When CaSr₂Ba₃Te₆ [C2/m] is calculated with r²SCAN+SOC, the intrinsic Seebeck coefficient along the direction of highest electrical conductivity at 900 K is -309 uV/K, the thermopower S at 900 K (undoped, direction of second-highest electrical conductivity) is -301 uV/K and the undoped Seebeck coefficient along the third-best conducting direction at 900 K is -292 uV/K.

We ran HSE06+SOC on Ag2CuAsS4 [I-4] and found that its Seebeck tensor component Saa at 900 K without doping is -378 uV/K and its Seebeck coefficient along c at zero doping and T = 900 K is -364 uV/K.

We ran r²SCAN+SOC on Bi₂Pd₂HfMg [I4̄2d] (remark: The undoped crystal's own electrons and holes change the coefficient by 10 μV/K or more up to 10¹⁹ per cm³ at 300 K, up to 10²⁰ at 600 K and up to 10²⁰ at 900 K, and the second set's often at heavier doping and lower temperature too. Those values hang on the overlap, and on giving electrons and holes the same relaxation time. HSE06 gives these bands no gap) and found that its Seebeck coefficient α at 300 K without doping is 36 uV/K, its Seebeck coefficient α at 600 K without doping is 30 uV/K and its Seebeck coefficient α at 900 K without doping is 21 uV/K.

We ran r²SCAN+SOC on ZnSnAsP [R3m] (remark: The undoped crystal's own electrons and holes change the coefficient by 10 μV/K or more up to 10¹⁹ per cm³ at 600 K and up to 10¹⁹ at 900 K, and the second set's often at heavier doping and lower temperature too. Those values, of which some even have their sign reversed, hang on the gap, and on giving electrons and holes the same relaxation time. r2SCAN usually makes a gap too narrow. HSE06 gives these bands a gap of 0.57 eV) and found that its Seebeck coefficient α at 300 K without doping is -235 uV/K, its Seebeck coefficient α at 600 K without doping is -143 uV/K and its Seebeck coefficient α at 900 K without doping is -132 uV/K.

When Mo₂Te₃Se [P3m1] is calculated with HSE06+SOC, the Seebeck tensor component Saa at 600 K without doping is -221 uV/K, the Seebeck tensor component Saa at 900 K without doping is -139 uV/K, the Seebeck coefficient along c at zero doping and T = 600 K is -904 uV/K and the Seebeck coefficient along c at zero doping and T = 900 K is -725 uV/K.

When ScAuBaSe₃ [P2₁/m] is calculated with HSE06+SOC, the Seebeck coefficient α at 600 K without doping is -82 uV/K and the Seebeck coefficient α at 900 K without doping is -100 uV/K.

We ran r²SCAN+SOC on NdCsTe₂ [R3̄m] and found that its Seebeck tensor component Saa at 600 K without doping is 52 uV/K, its Seebeck tensor component Saa at 900 K without doping is -73 uV/K, its Seebeck coefficient along c at zero doping and T = 600 K is -809 uV/K and its Seebeck coefficient along c at zero doping and T = 900 K is -585 uV/K.

When Li₇Ge₂ [Cmmm] is calculated with HSE06+SOC, the Seebeck tensor component Saa at 300 K without doping is -10 uV/K, the Seebeck tensor component Saa at 600 K without doping is -21 uV/K, the Seebeck tensor component Saa at 900 K without doping is -29 uV/K, the Seebeck coefficient Sb of the undoped material at 300 K is -13 uV/K, the Seebeck coefficient Sb of the undoped material at 600 K is -23 uV/K and the Seebeck coefficient Sb of the undoped material at 900 K is -29 uV/K.

We ran HSE06+SOC on BiSe₂ [C2/m] and found that its intrinsic Seebeck coefficient along the direction of highest electrical conductivity at 600 K is -154 uV/K, its intrinsic Seebeck coefficient along the direction of highest electrical conductivity at 900 K is -89 uV/K, its thermopower S at 600 K (undoped, direction of second-highest electrical conductivity) is 297 uV/K, its thermopower S at 900 K (undoped, direction of second-highest electrical conductivity) is 243 uV/K, its undoped Seebeck coefficient along the third-best conducting direction at 600 K is -408 uV/K and its undoped Seebeck coefficient along the third-best conducting direction at 900 K is -301 uV/K.

We ran r²SCAN+SOC on Ga₂MgTe₄ [I4̄] and found that its Seebeck coefficient α at 900 K without doping is -141 uV/K.

We ran HSE06+SOC on MoS₂ [P6̄m2] and found that its Seebeck tensor component Saa at 900 K without doping is -407 uV/K and its Seebeck coefficient along c at zero doping and T = 900 K is 751 uV/K.

When ZrSe₅ [Cmcm] is calculated with HSE06+SOC, the Seebeck coefficient along c at zero doping and T = 300 K is 89 uV/K, the Seebeck coefficient along c at zero doping and T = 600 K is 65 uV/K and the Seebeck coefficient along c at zero doping and T = 900 K is 45 uV/K.